Calculated properties

monoclinic HfO2, Al–S complex (AlHf–SO), charge -1, on the O site with 4 Hf at 2.14 to 2.25 Å, atom: S with 1 Al at 2.24 Å, 3 Hf at 2.48 to 2.54 Å and 5 O at 2.72 to 2.85 Å, part of the defect by r2SCAN -> QTAIM atomic charge of S in the ground state -1.23 e
AuAl2 (Fm-3m), S trapped at a vacancy of Au, S next to 8 Al by r2SCAN -> Bader charge on S -1.83 e, sulfur atomic volume V from Bader partitioning 29.0 Å3
zinc-blende InP (F-43m), N on P's site next to S on P's site, charge +1, atom: S with 4 In at 2.64 to 2.70 Å, part of the defect by r2SCAN -> QTAIM atomic charge of S in the ground state -0.89 e
2H-MoS2 (P6_3/mmc, no. 194), Ti atom occupying a Mo lattice site (TiMo), 2H polytype, at the measured lattice, charge 0, atom: S with 2 Mo at 2.39 Å and 1 Ti at 2.40 Å, 2.4 Å from the defect by r2SCAN -> QTAIM atomic charge of S in the ground state -0.71 e
one additional S atom incorporated in an amorphous Ru50Ta50 matrix, in one cell, at the most stable site, with nearby atoms Ta 2.38, Ru 2.39, Ta 2.40, Ta 2.54, Ta 2.57, Ru 2.58, Ta 2.74, Ta 2.85 Å away by r2SCAN (remark: a learned potential made the glass) -> Bader charge on S -1.29 e, partial atomic volume Ω_S (rough estimate) 13.2 Å3, largest single-atom displacement in the host matrix (species: Ta) 1.24 Å
cubic PtAl2 (Fm-3m, no. 225), interstitial S (S_i), ground-state site, S displaces host Pt from its site, 8-fold Al coordination, ejected Pt off the lattice by r2SCAN -> Bader charge on S -1.84 e, sulfur atomic volume V from Bader partitioning 26.8 Å3
tetragonal Ru2Al3 (I4/mmm, no. 139), S hopping between interstitial positions, rate-limiting transition state for 3D diffusion, S with 2 Al and 3 Ru neighbors by r2SCAN -> Bader charge on S -1.34 e, sulfur atomic volume V from Bader partitioning 15.3 Å3
zincblende ZnS, Al–vacancy complex (AlZn–VZn), q = -1 by r2SCAN -> QTAIM charge of a single S atom 1.3 Å away from the defect centre -1.16 e, mean Bader charge per atom for 2 S atoms lying 2.9 Å from the defect center -0.89 e, mean Bader charge per atom for 2 S atoms lying 3.0 Å from the defect center -1.17 e, mean Bader charge per atom for 2 Zn atoms lying 3.2 Å from the defect center 0.94 e, mean Bader charge per atom for 2 Zn atoms lying 3.3 Å from the defect center 0.93 e, QTAIM charge of a single S atom 3.9 Å away from the defect centre -0.89 e
orthorhombic Mo2C (Pbcn, no. 60), interstitial S (S_i), another low-lying site, S displaces C and occupies its site, adjacent to 6 Mo (host C off the lattice sites), 0.06 Å from the nearest ideal C site by r2SCAN -> Bader charge on S -1.21 e, sulfur atomic volume V from Bader partitioning 13.8 Å3
cubic TiC (Fm-3m, no. 225), S hopping between interstitial positions, at the rate-limiting saddle point for three-dimensional migration, S adjacent to 2 C and 2 Ti, while at equilibrium S replaces one C and pushes it off its site by r2SCAN -> Bader charge on S -0.10 e, sulfur atomic volume V from Bader partitioning 11.2 Å3
4H-SiC, B–S complex (BSi–SC), 4H polytype, charge +1, on the Si site with 4 C at 1.88 to 1.89 Å and the C site with 4 Si at 1.88 to 1.90 Å, atom: S with 1 B at 2.07 Å and 3 Si at 2.18 to 2.19 Å, part of the defect by r2SCAN -> QTAIM atomic charge of S in the ground state -1.48 e
H-capped Si(111) with H bonded 1:1 to the top-layer Si atoms, S atom (in SH; bonded to H, and to Si of the surface) of reacted atomic S (turned into SH (with H from the slab, on Si)), at a coverage of 0.87/nm² by r²SCAN on r²SCAN+rVV10 geometries (remark: other products may be lower) -> atoms-in-molecules (AIM) charge on S in the ground state -0.62 e, net Bader charge of the core-ionized sulfur atom, core-hole charge included -0.38 e, change in adsorbate Bader electron population from the ground state to the core-hole state (overestimates electron transfer) 0.32